Simulation summary

We ran DFT-r2SCAN on Cu2Ag3Zn4 (C2/m) and found that its nearest neighbours (Cu–Zn) is 2.51 Å and its nearest neighbours (Cu–Ag) is 2.65 Å.
We ran DFT-r2SCAN on LaY₂Pt₄ (Immm, No. 71) and found that its nearest neighbours (Pt–Pt) is 2.64 Å, its nearest neighbours (Y–Pt) is 2.86 Å and its nearest neighbours (La–Pt) is 3.18 Å.